DFT-HSE06 run on rock salt ytterbium monoxide, temperature: 600 finished: lattice thermal conductivity along c at 600 K by the Boltzmann equation in HSE06 = 5.17 W/(m K)
DFT-HSE06 run on YVO4 (space group I41/amd), temperature: 600 finished: lattice thermal conductivity along c at 600 K by the Boltzmann equation in HSE06 = 5.73 W/(m K)